crystal	symmetry	theory	remark	result
tetragonal AsCa2NSr	P4/mmm	r²SCAN	-	slope of E_g versus pressure -8.7 meV/GPa; computed derivative of the band gap with respect to ln V 0.53 eV; computed rate of change of the minimum vertical gap with the natural logarithm of volume 0.53 eV; bulk modulus (K) 60.9 GPa
Cu2InAlS4	I-42m	r²SCAN	-	slope of E_g versus pressure 50.4 meV/GPa; computed derivative of the band gap with respect to ln V -4.11 eV; computed rate of change of the minimum vertical gap with the natural logarithm of volume -4.11 eV; bulk modulus (K) 81.5 GPa
orthorhombic C6H6CuN5	Pmmn	r²SCAN+rVV10	-	slope of E_g versus pressure -29.4 meV/GPa; computed derivative of the band gap with respect to ln V 0.41 eV; computed rate of change of the minimum vertical gap with the natural logarithm of volume 0.41 eV; bulk modulus (K) 14.0 GPa
tetragonal Bi2OS2	P4/nmm	r²SCAN+rVV10	-	slope of E_g versus pressure -23.3 meV/GPa; computed derivative of the band gap with respect to ln V 1.56 eV; computed rate of change of the minimum vertical gap with the natural logarithm of volume 1.54 eV; bulk modulus (K) 67.2 GPa
Ba5Sb2O2	P4/mmm	r²SCAN+rVV10	-	slope of E_g versus pressure -21.1 meV/GPa; computed derivative of the band gap with respect to ln V 0.89 eV; computed rate of change of the minimum vertical gap with the natural logarithm of volume 0.89 eV; bulk modulus (K) 42.2 GPa
trigonal C2S2ScY3	P3m1	r²SCAN	-	slope of E_g versus pressure -21.1 meV/GPa; computed derivative of the band gap with respect to ln V 2.43 eV; computed rate of change of the minimum vertical gap with the natural logarithm of volume 2.31 eV; bulk modulus (K) 115 GPa
C10H16Cl2N4O8	P-1	r²SCAN+rVV10	-	slope of E_g versus pressure -29.9 meV/GPa; computed derivative of the band gap with respect to ln V 0.49 eV; computed rate of change of the minimum vertical gap with the natural logarithm of volume 0.39 eV; bulk modulus (K) 16.3 GPa
Ba3OSeS	P21/m	r²SCAN+rVV10	-	slope of E_g versus pressure 49.8 meV/GPa; computed derivative of the band gap with respect to ln V -1.10 eV; bulk modulus (K) 22.0 GPa
BaSrInNbO6	F-43m	r²SCAN	-	slope of E_g versus pressure 22.8 meV/GPa; computed derivative of the band gap with respect to ln V -3.65 eV; computed rate of change of the minimum vertical gap with the natural logarithm of volume -3.74 eV; bulk modulus (K) 160 GPa
orthorhombic Ag2CaSe4Si	I222	r²SCAN+rVV10	-	slope of E_g versus pressure -75.2 meV/GPa; computed derivative of the band gap with respect to ln V 3.06 eV; computed rate of change of the minimum vertical gap with the natural logarithm of volume 2.58 eV; bulk modulus (K) 40.7 GPa
monoclinic ordered NbTe0.5S1.5	Pm	r²SCAN+rVV10	-	slope of E_g versus pressure -17.3 meV/GPa; computed derivative of the band gap with respect to ln V 0.56 eV; computed rate of change of the minimum vertical gap with the natural logarithm of volume 0.31 eV; fractional change in magnetic moment per fractional change in volume 0.69; bulk modulus (K) 32.1 GPa
Ca5MnS6	C2/m	r²SCAN	-	slope of E_g versus pressure -55.3 meV/GPa; computed derivative of the band gap with respect to ln V 3.56 eV; computed rate of change of the minimum vertical gap with the natural logarithm of volume 3.63 eV; fractional change in magnetic moment per fractional change in volume 0.02; bulk modulus (K) 64.3 GPa
monoclinic O4WY	C2	r²SCAN+U	-	slope of E_g versus pressure -5.2 meV/GPa; computed derivative of the band gap with respect to ln V 0.83 eV; computed rate of change of the minimum vertical gap with the natural logarithm of volume 0.89 eV; fractional change in magnetic moment per fractional change in volume 0.20; bulk modulus (K) 161 GPa
tetragonal Ca4GeS5	I4	r²SCAN	-	slope of E_g versus pressure -89.2 meV/GPa; computed derivative of the band gap with respect to ln V 5.11 eV; computed rate of change of the minimum vertical gap with the natural logarithm of volume 4.16 eV; bulk modulus (K) 57.3 GPa
rhombohedral C2MgMnO6	R-3	r²SCAN+U	-	slope of E_g versus pressure -26.2 meV/GPa; computed derivative of the band gap with respect to ln V 2.88 eV; computed rate of change of the minimum vertical gap with the natural logarithm of volume 3.17 eV; fractional change in magnetic moment per fractional change in volume 0.04; bulk modulus (K) 110 GPa
K3Bi5Cu2S10	Pnnm	r²SCAN+rVV10	-	slope of E_g versus pressure 45.4 meV/GPa; computed derivative of the band gap with respect to ln V -1.75 eV; computed rate of change of the minimum vertical gap with the natural logarithm of volume -1.76 eV; bulk modulus (K) 38.6 GPa
C6H14N4S2	P-1	r²SCAN+rVV10	-	slope of E_g versus pressure -34.7 meV/GPa; computed derivative of the band gap with respect to ln V 0.41 eV; computed rate of change of the minimum vertical gap with the natural logarithm of volume 0.49 eV; bulk modulus (K) 11.7 GPa
triclinic B2NbO6Sr	P-1	r²SCAN	-	slope of E_g versus pressure -3.6 meV/GPa; computed derivative of the band gap with respect to ln V 0.37 eV; computed rate of change of the minimum vertical gap with the natural logarithm of volume 0.10 eV; fractional change in magnetic moment per fractional change in volume 0.17; bulk modulus (K) 103 GPa
rhombohedral HfSe2	R-3m	r²SCAN+rVV10	-	slope of E_g versus pressure -120 meV/GPa; computed derivative of the band gap with respect to ln V 3.25 eV; computed rate of change of the minimum vertical gap with the natural logarithm of volume 0.84 eV; bulk modulus (K) 27.1 GPa
rhombohedral PrRbS2	R-3m	r²SCAN+rVV10	4f levels left out	slope of E_g versus pressure -41.6 meV/GPa; computed derivative of the band gap with respect to ln V 1.82 eV; computed rate of change of the minimum vertical gap with the natural logarithm of volume 2.19 eV; bulk modulus (K) 43.8 GPa
usovite-type Ba2CaCoF14V2	-	r²SCAN+U	-	slope of E_g versus pressure -4.4 meV/GPa; computed derivative of the band gap with respect to ln V 0.29 eV; computed rate of change of the minimum vertical gap with the natural logarithm of volume 0.30 eV; fractional change in magnetic moment per fractional change in volume 0.03; bulk modulus (K) 67.0 GPa
tetragonal BaGa2Se4	I422	r²SCAN+rVV10	-	slope of E_g versus pressure -28.1 meV/GPa; computed derivative of the band gap with respect to ln V 0.92 eV; computed rate of change of the minimum vertical gap with the natural logarithm of volume 0.05 eV; bulk modulus (K) 32.6 GPa
orthorhombic SSb2Sr4	Cmce	r²SCAN+rVV10	-	slope of E_g versus pressure -33.3 meV/GPa; computed derivative of the band gap with respect to ln V 1.16 eV; bulk modulus (K) 34.9 GPa
cubic Ba2HfS6Zr	Fm-3m	r²SCAN+rVV10	-	slope of E_g versus pressure -19.5 meV/GPa; computed derivative of the band gap with respect to ln V 1.60 eV; computed rate of change of the minimum vertical gap with the natural logarithm of volume 1.60 eV; bulk modulus (K) 81.9 GPa